Calculated properties

[r²SCAN+rVV10] Mn3 cluster on H-terminated Si(111) (one H per top Si atom), lowest form found, including any reaction with the surface (remark: this method missed its lab check; it reacts with the surface, and a lower structure may well be missing; its magnetic state differs between methods): per-atom atomization energy of the supported cluster, to free atoms and the bare surface = 2.03 eV
[HSE06] wurtzite GaN (space group P63mc), Zn on Ga's site next to a vacancy of N, in its lowest form at each charge (remark: not checked against measurements): ΔE^f (q = 0, hydrostatic, ΔV/V0 = -1.5%) = -28 meV, ΔE^f (q = 0, hydrostatic, ΔV/V0 = +1.5%) = 12 meV, formation energy at -2% (001) biaxial strain relative to the unstrained crystal, q = 0 = -127 meV, formation energy at +2% (001) biaxial strain relative to the unstrained crystal, q = 0 = 4 meV, formation energy at -1% strain under [100] uniaxial stress relative to the unstrained crystal, charge state 0, energetically most favourable orientation = -16 meV, formation energy at +1% strain under [100] uniaxial stress relative to the unstrained crystal, charge state 0, energetically most favourable orientation = 6 meV
[r²SCAN+rVV10] five-coordinate site of ScF₃(100), top Sc atom (originally bonded to 5 F) carrying 1 NMe3, 1.62 nm² cell (remark: includes a rearrangement of the surface): q_Bader(Sc) = 2.26 e, total Bader charge of the ligands = 0.13 e, outward relaxation of the Sc atom = 0.19 Å, shortest Sc–surface bond length = 2.01 Å, number of unbroken bonds between the Sc atom and the surface = 5
[r2SCAN] amorphous InGaZnO_x (In/Ga/Zn molar ratio 1/3/2), Ga atom (bonded to 4 O; 3.94 Å from the defect) at an O vacancy holding one H (charge +1; as H on metal; the missing O was bonded to 2 In and 1 Ga; nearest metals In at 1.9 Å, In at 2.1 Å, Ga at 2.8 Å, Zn at 3.3 Å and Ga at 3.4 Å) (remark: not checked against measurements; a learned potential made the glass; without the cell's charged background, about 0.2 eV higher per unit of positive charge; with the core hole its sign may differ): Ga 1s binding energy shift without final-state effects, relative to the Ga average in the defect-free film = -0.35 eV, change in the atom's initial-state Ga 1s binding energy on introducing the defect = 0.04 eV
[r²SCAN+rVV10] TiO₂:P,Li (rutile, 3 P_Ti + 1 Li_Ti in 16 f.u.), lowest arrangement found, stress-free, space group P1 (remark: not checked against measurements; the rutile cell can't hold a distortion that may lower it): avg. bond distance for Ti = 1.926 Å, shortest Ti bond length = 1.769 Å, CN_eff(Ti) = 5.3, maximum deviation of titanium from its ideal crystallographic position = 0.29 Å, avg. bond distance for Li = 2.073 Å, shortest Li bond length = 1.978 Å
[LAK on r²SCAN geometries] a-InZnO (In:Zn = 2:1), O atom (bonded to 4 In; 3.72 Å from the defect) at an O vacancy (charge +2; the missing O was bonded to 3 In and 1 Zn; nearest metals Zn at 2.0 Å, In at 2.4 Å, In at 2.5 Å, In at 2.6 Å and In at 3.3 Å) (remark: such values missed their lab check; a learned potential made the glass): ¹⁷O quadrupolar coupling constant C_Q = -3.10 MHz
[r²SCAN+rVV10] amorphous Ta2O5 with 4.7 OH per nm², etch step HF(g) → F (on 1 Ta) + H (on 1 OH) (HF splitting its H-F bond, starting over Ta and O), 1.27 nm² cell (remark: one patch of a glass that a learned potential made; the surface is metastable, as it has a lower form; charges from the smooth valence density): q_Bader(reacting O) at the TS = -1.14 e, q_Bader(reacting Ta) at the TS = 2.95 e, q_Bader(reacting F) at the TS = -0.81 e, q_Bader(reacting H) at the TS = 0.75 e
[HSE06] zinc-blende SiGe (space group F-43m), interstitial Mn, an ordered alloy, charge 0, spin 3/2, about C3v symmetry, nucleus: Si with 4 Ge at 2.38 to 2.43 Å and 1 Mn at 2.53 Å, 2.53 Å from the atom with the most spin (remark: the ground state is unsure; the isotropic part lacks core polarization): eigenvalue of A(²⁹Si) closest to zero = 4.47 MHz, ²⁹Si hyperfine parameter A2 (principal values ordered by magnitude) = 4.47 MHz, silicon-29 hyperfine interaction along the principal axis of strongest coupling = 7.61 MHz
[r²SCAN ΔSCF] zinc-blende GaP, pair made of a substitutional Cd impurity at the Ga site and a substitutional N impurity at the P site (Cd_Ga–N_P), charge -1, atom: N with 3 Ga at 1.99 Å and 1 Cd at 2.31 Å, part of the defect (remark: such values missed their lab check; one k-point can split like atoms by about 0.3 eV): N 1s core-level binding energy shift relative to substitutional N on the P site in charge state 0 = -0.81 eV, initial-state contribution to the N 1s core-level shift relative to substitutional N on the P site in charge state 0 = -0.87 eV, N 1s XPS shift due to final-state effects (referenced to nitrogen substituting for phosphorus in the 0 charge state) = 0.06 eV
[r2SCAN] amorphous InGaZnO_x (In/Ga/Zn molar ratio 2/3/1), O atom (bonded to 1 In and 2 Ga at 1.82 to 2.38 Å), defect-free, quenched sample 4 (remark: such values missed their lab check; a learned potential made the glass): ¹⁷O quadrupolar coupling constant C_Q = 5.41 MHz, EFG asymmetry parameter η = 0.47
[r²SCAN+rVV10] a free-standing (001) film of 6 cation layers cut from monoclinic (P21/c) Hf0.5Zr0.5O2, Hf and Zr in alternate planes, 2×1 cell, bare, doped with 2 Nd for Hf and 1 O vacancy per 53 Å² cell, dopants in the outermost cation layer at the face with the lower vacuum level before doping (remark: not checked against measurements; includes a lasting rearrangement of the host): mean Nd ECoN = 4.7, ⟨d_bond⟩ of Nd = 2.330 Å, mean net atomic charge of Nd from Bader analysis = 2.16 e, shortest Nd–Nd distance = 4.58 Å, min. V_O–Nd spacing = 2.32 Å, bond-vector change averaged over bonds far from the dopants = 0.02 Å
[RPBE//rev-vdW-DF2] Mo(cyclo[CCHCHCHCHCH]) adsorbed on Si-terminated Mo3Si(110) precovered with 17.7 Si per nm², 1.35 nm² cell (remark: the same calculation in rev-vdW-DF2 missed its lab check on clean surfaces; the surface itself rearranges; the layer rearranges into a lower form than its reference; the search may have missed a lower arrangement of the layer): reaction energy of formation from solid molybdenum, gaseous CH₄ and gaseous H₂ = 7.14 eV, ΔΔE_ads vs. clean surface (positive = weaker binding) = -0.40 eV